{"formula": "LiNa2CuSe2", "sg": "P-6m2", "case": "+1% biaxial strain in the (0001) plane, other dimensions held", "xc": "DFT (PBEsol)", "frequency of the lowest Γ-point optical mode (negative values denote imaginary frequencies) [cm^-1]": 63.35}
{"formula": "TlAlPAs", "sg": "P3m1", "xc": "PET-OMAD-S (machine-learned potential)", "frequency of the lowest Γ-point optical mode (negative values denote imaginary frequencies) [cm^-1]": 42.91}